DFT (LDA) run on wurtzite-structure Zn0.67Mg0.33O with 8.33% cation-site occupancy by scandium and 4.17% charge-compensating metal-site vacancies, σ = 0, single SQS configuration, Zn26Mg16Sc4O48 (remark: not checked against measurements) finished: static dielectric constant perpendicular to c at fixed strain = 7.62, static k value along c at fixed strain = 13.19
CCSD(T)//ωB97X-D3(BJ) run on gas-phase dissociative ionization e⁻ + PhNMe2 → C8H10N (SMILES [CH2]N(C)c1ccccc1) + H⁺ + 2 e⁻, parent molecule: N,N-dimethylaniline finished: thermochemical onset at 0 K = 17.43 eV
r2SCAN+rVV10 run on amorphous SiO_x (x = 1.75) in a supercell of composition Si40O70, one He atom, at one cell's bottleneck, in a ring of 10 Si and 9 O atoms, centred 2.19 Å from the nearest atom of the undisturbed glass, closest contact He to O 2.36 Å (remark: not checked against measurements; the glass is a bond-switching model) finished: activation energy for permeation, from the gas phase to the top of the easiest path through the glass = 0.25 eV, energy barrier for diffusion along the easiest path through the glass (highest point minus lowest-energy site) = 0.30 eV, ZPE correction to the permeation barrier = 0.04 eV
r2SCAN+rVV10 run on bare AlAs (110) surface, reaction Te(C2H5)2(g) → TeC2H5* + C2H5* (dissociative adsorption; TeC2H5 goes to the As atom and C2H5 to the Al atom) at two bonded surface atoms (bare Al and bare As), simulation box cross-sectional area: 1.36 nm2 (remark: so low a frequency is only rough) finished: lower bound on the imaginary barrier frequency ω‡ = 61 cm-1